First-principles data

Within r2SCAN, the (010) face of Cu2HgGeSSe3 (space group Cm, No. 8) (8.0 Å thick) is found to have a mean NN distance of 2.312 angstrom, an extent of the slab's atomic coordinates along the surface normal of 8.202 angstrom and a shortest interatomic contact of 2.128 angstrom.
Within PBEsol, the (11-20) face of Fe6Co (space group R-3, No. 148) (10.5 Å thick) is found to have a mean NN distance of 2.380 angstrom, an extent of the slab's atomic coordinates along the surface normal of 9.530 angstrom and a shortest interatomic contact of 2.309 angstrom.